1. ordered SrMgPdSn$_{1.5}$Ge$_{0.5}$ [C2]: r2SCAN meta-GGA ΔH$_{f}$ -0.61 eV/atom
2. Cu$_{2}$Si [P4/nmm]: r2SCAN meta-GGA ΔH$_{f}$ 0.05 eV/atom
3. Pt$_{3}$Ru$_{3}$GeSi$_{2}$ [P-62m]: DFT (PBEsol) ΔH$_{f}$ -0.34 eV/atom
4. AgSn$_{2}$Sb [R3m]: DFT (PBEsol) ΔH$_{f}$ 0.07 eV/atom